(101)-oriented alpha-cristobalite SiO2 with a silanol number of 4.9 OH/nm2 (all single silanols), reaction O-SiH3* + HCOOH → O-SiH2(O2CH)* + H2 (co-reactant's ligand exchange; following O-H* + SiH3(NiPr2) → O-SiH3* + HNiPr2; the grafted Si is bonded to one O of the surface), 1.63 nm² cell; RPBE//r²SCAN+rVV10 (remark: r2SCAN+rVV10 missed its lab check on barriers); activation barrier (from the adsorbed state) 1.46 eV; transition-state energy (relative to the separated reactants) 1.13 eV; reverse barrier (from the adsorbed products) 1.61 eV